Computed values

Within DFT (r2SCAN), a free-standing 1.85 nm thick (111) film of ScAl (space group Pm-3m) (19 atomic layers, both faces Al-terminated) (remark: not checked against measurements) is found to have an energy per atom relative to the bulk crystal at 0 K (excess atoms referenced to Al metal) of 0.205 eV atom⁻¹ and a 0 K surface excess energy per nominal area with a metallic Al reservoir for off-stoichiometric atoms of 1.58 J m⁻².
C on O's site next to Ti on Zr's site in monoclinic ZrO2 (space group P21/c) (charge -1, spin 1/2, on the O site with 4 Zr at a mean 2.21 Å, about C1 symmetry, nucleus: Zr with 6 O at 2.04 to 2.32 Å and 1 C at 2.26 Å, 2.26 Å from the atom with the most spin) was studied in r2SCAN on HSE06 geometries (remark: hardly checked against measurements for such a metal; this charge is never the stable one; the isotropic part lacks core polarization; in a test radical the isotropic part was over 25% off the all-electron value), where its b(⁹¹Zr) (axial hf coupling, A∥ = a + 2b) equals -5.40 MHz.
Within PBEsol ΔSCF on HSE06 geometries, an N atom (bonded to 3 Ga at 1.85 Å; 0.0 Å from the defect's centre; 0.8 Å into the GaN from the interface) at an N dangling bond (backed by three Ga) (charge -1; 0.8 Å into the GaN from the interface) in a stack of SiO2-covered GaN(1-100) (remark: atoms' shifts narrowly missed their lab check; one small model of the interface) is found to have a N 1s core-level shift relative to the same atom in the defect-free structure of -2.66 eV, a ΔEB^initial(N 1s) vs. the same atom without the defect of -2.18 eV and a screening part of the defect-induced N 1s core-level shift (same atom, with vs. without the defect) of -0.48 eV.
Within ωB97X-D3(BJ), the gas-phase ligand exchange Cu(P(CH3)3)(acac) + Zn(C2H5)2 → Cu(P(CH3)3)(C2H5) + Zn(C2H5)(acac) (acac: acetylacetonate) is found to have a ΔSr(T = 298 K, P = 1 bar) of 3.7 J/(mol K) and a ΔZPE_rxn of -0.1 kJ/mol.
Within HSE06-D3(BJ)//r2SCAN+rVV10, the ligand transfer F* + HCl → Cl* + HF, which hands Cl to the added Ga atom (originally bonded to 6 F) on GaF3(01-12) slab with one more GaF3 unit (in-plane supercell area: 2.01 nm2) (remark: not checked against measurements) is found to have a ΔE_ads before reaction (negative if bound) of -0.28 eV and a net reaction energy including product desorption, relative to the separated reactants, for the lowest-energy surface form found of -0.41 eV.
the aqueous-phase H2O2 oxidation of the Si-Si bond in a Si(OH)3-Si(SiH3)2GeH3 cluster representing SiGe (3 more waters included explicitly, 1 mol dm⁻³ etchant, oxidation proceeds stepwise) was studied in ωB97M-V/C-PCM//B3LYP-D4 (remark: this method missed its lab check), where its Gibbs energy change ΔG for forming the prereaction complex from the separated reactants at 25 °C equals 22.3 kJ/mol, its ΔGIM relative to the sum of the isolated reactants (adduct intermediate, T = 25 °C) equals 71.0 kJ/mol, its ΔG‡ of TS2 for Si–O formation with Si–Si cleavage, O–O cleavage and H transfer at 25 °C, measured from the separated reactants equals 106.4 kJ/mol and its free energy of the product complex with respect to the isolated reactants at 25 °C equals -503.4 kJ/mol.
Within HSE06 ΔSCF, a C atom (bonded to 1 C at 1.56 Å and 3 Si at 1.92 to 1.95 Å; 1.7 Å from the defect's centre; 2.4 Å into the 4H-SiC from the interface) at a Si vacancy (charge +1; spin moment 1 μB; 3.8 Å into the 4H-SiC from the interface) in a stack of heterostructure of SiO2 on 4H-SiC with (11-20) substrate orientation (remark: atoms' shifts narrowly missed their lab check; one small model of the interface; the mean of any spin-split line; atoms move off their sites) is found to have a C 1s XPS peak shift toward higher binding energy relative to the mean line inside defect-free 4H-SiC of 1.20 eV.
Within DFT (r2SCAN), Si at the coincidence interface of Ir(111) with TiN(001) (one solute atom per 1.02 nm², matched at 16:11 surface cells, rotated by 4.3°, TiN strained by 3.6% and 0.3%) (remark: not checked against measurements; an idealized interface, with no sites tried inside the TiN) is found to have an impurity segregation energy from substitutional solution in bulk iridium, energetically most favourable site (negative if bound) of -0.53 eV.
F bound to the Si vacancy in tetragonal WSi2 (space group I4/mmm) was studied in r2SCAN+rVV10 on rescaled r2SCAN geometries (remark: not checked against measurements), where its log₁₀ cv for 50% F trapping at 100 °C (cv in vacancies per host atom) equals -59.4, its log₁₀ cv for 50% F trapping at 400 °C (cv in vacancies per host atom) equals -33.0 and its log₁₀ cv for 50% F trapping at 800 °C (cv in vacancies per host atom) equals -20.7.
The Ca–In complex (Ca_Ga–In_Ga) in monoclinic Ga2O3 (charge +1, spin 1, on the Ga site with 6 O at a mean 2.00 Å and the Ga site with 6 O at a mean 2.00 Å, about C1 symmetry, nucleus: Ga with 4 O at 1.80 to 1.90 Å, 3.88 Å from the atom with the most spin) was studied in DD-PBE0 on HSE06 geometries, where its ⁶⁹Ga quadrupolar coupling constant CQ equals 34.8 MHz and its Voronoi atomic spin population ρ equals -0.005 electrons.
the reaction Ru(acac)3(g) + BH3(g) → Ru(s) + BH2OC(CH3)(CHC(CH3)(O))(g) + 1/5 CHCCHCO(g) + 2.433 CH3CHCH2(g) + 19/10 CO2(g) (acac: acetylacetonate) was studied in ωB97M(2) with measured sublimation enthalpies (remark: the same calculation in ωB97M-V missed its lab check), where its ΔH_298K for the reaction equals -1.37 eV.
Within DFT-PBEsol, the band of the Ge-Si stretch of SiH3 bonded to Ge (one mode per cell) at the reacting site after the step SiH3Cl(g) → SiH3* + Cl* (at the two atoms of one dimer (bare Ge and bare Ge)) on (001) face of silicon (2×1 structure, rest of the surface covered with H) (slab model with a cell area of 2.4 nm²) (remark: the product may have lower forms) is found to have a bond length averaged over the stretching bonds of 2.381 Å.